Simulation summary

r2SCAN run on LiPd2Be15 (P3m1) finished: net magnetic moment = 0.00 μB per atom
r2SCAN run on Na₂Pt₃Sb (R3̄m) finished: net magnetic moment = 0.00 μB per atom
r2SCAN run on ZnAl₂SiN₄ (P4̄2m) finished: net magnetic moment = 0.00 μB per atom
r2SCAN run on TaVSn₂Sb₂ (F222) finished: net magnetic moment = 0.00 μB per atom
r2SCAN run on W7GeSi4 (P4/nmm) finished: net magnetic moment = 0.00 μB per atom
r2SCAN+rVV10 run on CaSn₃Ge₄Te₈ (Cm) finished: net magnetic moment = 0.00 μB per atom
r2SCAN run on Ti₃Ta₄ (P6/mmm) finished: net magnetic moment = 0.30 μB per atom
HSE06 run on TlAgSc2Te4 (Cmcm) finished: net magnetic moment = 0.00 μB per atom
r2SCAN run on Ti₂NbC₂N (Immm) finished: net magnetic moment = 0.00 μB per atom
r2SCAN run on MnFeB₃ (Cmcm) finished: net magnetic moment = 0.00 μB per atom
r2SCAN run on Na7LuSeS (R-3m) finished: net magnetic moment = 0.00 μB per atom
r2SCAN run on Au₃HfTa₃O₁₁ (R3̄c) finished: net magnetic moment = 0.00 μB per atom
r2SCAN+U run on Cu₄GeO₄ (P4₂/nmc) finished: net magnetic moment = 0.00 μB per atom
r2SCAN+rVV10 run on Cs₂Cu₂In₂Te₅ (I4̄) finished: net magnetic moment = 0.00 μB per atom
r2SCAN run on Li₂Ca₅Sc₄O₁₀ (R3̄m) finished: net magnetic moment = 0.05 μB per atom
r2SCAN run on Ca₂InTeO₆ (P2₁/c) finished: net magnetic moment = 0.00 μB per atom
HSEsol run on BaYMnH6 (F-43m) finished: net magnetic moment = 0.00 μB per atom
r2SCAN run on Sr₄Hf₂Ta₉Fe₁₀Sb₁₁S₄ (I4̄m2) finished: net magnetic moment = 0.00 μB per atom
HSEsol run on CaSb₂O₄ (C2/m) finished: net magnetic moment = 0.00 μB per atom
r2SCAN run on YCoC (Pmmm) finished: net magnetic moment = 0.00 μB per atom
r2SCAN run on Ti₃Ni₂₀P₆ (R3m) finished: net magnetic moment = 0.00 μB per atom
HSE06 run on InTaO₂F₂ (P4/mmm) finished: net magnetic moment = 0.00 μB per atom
r2SCAN run on hexagonal close-packed Ti finished: net magnetic moment = 0.00 μB per atom
r2SCAN run on η-Hf3N2 (R-3m) finished: net magnetic moment = 0.00 μB per atom
r2SCANh run on LaHoTi₂O₅S₂ (I4mm) (remark: 4f moments left out) finished: net magnetic moment = 0.00 μB per atom
r2SCAN+rVV10 run on Ge₃W₄S₁₁ (P3̄) finished: net magnetic moment = 0.00 μB per atom
r2SCAN run on BaPbAl₄O₈ (Pm) finished: net magnetic moment = 0.00 μB per atom
HSE06 run on SrCuBSe3 (P21) finished: net magnetic moment = 0.00 μB per atom
r2SCAN run on AcTaO₄ (Pbca) finished: net magnetic moment = 0.00 μB per atom
HSE06+D3 run on BSe (P3̄m1) finished: net magnetic moment = 0.00 μB per atom
r2SCAN run on Zn3TeS2 (Cc) finished: net magnetic moment = 0.00 μB per atom
r2SCAN run on HfTiSi (Fmmm) finished: net magnetic moment = 0.00 μB per atom